formula	space group	system	theory	remark	result
zirconium nitride ZrN	Fm-3m	randomly distributed substitutional S on N sites, c = 2.9/100 per lattice site, or 6% relative to N sites only	r2SCAN on PBEsol geometries	-	rough share of the projected density of states at the Fermi level (on Zr) 83 %; rough share of the projected density of states at the Fermi level (on N) 16 %; rough share of the projected density of states at the Fermi level (on S) 1 %
interstitial H atom near the interface of Al2SiO5 with GaN(0001)	-	2.4 Å into the GaN from interface 2, the N face, (000-1), of GaN against Al2SiO5, bonded to 1 Ga + 1 N at charge +1, bonded to 2 Ga at charge -1	HISS	one site in one model; the same calculation in HSE06 missed its lab check	transition level above valence band of GaN (+1/-1) 3.76 eV
N(CH3)2 adsorbed on Al-terminated Al3Ti(110) precovered with 8.6 C per nm²	-	1.4 nm² cell	RPBE//rev-vdW-DF2	the same calculation in rev-vdW-DF2 missed its lab check on clean surfaces; the surface itself rearranges; the layer rearranges into a lower form than its reference; the layer has a lower arrangement that the search missed; may include a further rebuilding of the surface	formation energy (against CH4(g), NH3(g) and H2(g)) 0.55 eV; change in adsorption energy from the clean surface (positive if weaker) -1.23 eV
orthorhombic (Pca2_1) Hf0.5Zr0.5O2(111) ferroelectric capacitor with Ru(0001) electrodes at zero bias	-	film of 6 cation layers, cation-ordered alloy, lattice-matched hcp Ru, sharp interfaces and one domain, cubic fluorite as the P = 0 reference, first metal plane of the top electrode made of Ta, P up, toward the top interface	PBEsol on r2SCAN+rVV10 geometries	not checked against measurements; the film became distorted at an interface	shift of the top interface's electron barrier from the unmodified interface's -0.73 eV
gas-phase formation of HfClI3 and HCl from HfCl2I2 and HI by protonolysis	-	-	CCSD(T)//ωB97X-D3(BJ)	the same calculation in ωB97M-V missed its lab check on transition metals' reaction enthalpies	reaction enthalpy at 298 K 10.9 kJ/mol
monoclinic HfO2	P21/c	Nb on Hf's site next to Si on Hf's site, charge -2, spin 1/2, about C1 symmetry, nucleus: O with 1 Si at 1.65 Å, 1 Hf at 2.11 Å and 1 Nb at 2.16 Å, 2.16 Å from the atom with the most spin	r2SCAN on HSE06 geometries	may be spin-contaminated	quadrupole coupling eQVzz/h of ¹⁷O -3.11 MHz; net spin on the atom (in its Voronoi cell) 0.018 electrons
tantalum nitride Ta2N	P-3m1	free-standing [0001] NW (diameter 1.02 nm), 30 atoms per unit cell, composition Ta20N10	RPBE on rescaled r2SCAN geometries	not checked against measurements	excess energy over the bulk crystal (0 K) 0.868 eV/atom; excess energy per nominal surface area (0 K) 2.61 J/m²
SiBr3Cl–ScSi(010) adsorption system (scandium/silicon surface termination, Miller indices in the c < a < b setting)	-	-	r2SCAN+rVV10//rev-vdW-DF2	the same calculation in rev-vdW-DF2 missed its lab check	adsorption energy (negative if bound) -3.12 eV; formation energy (against HCl(g), SiH4(g), HBr(g) and H2(g)) -6.30 eV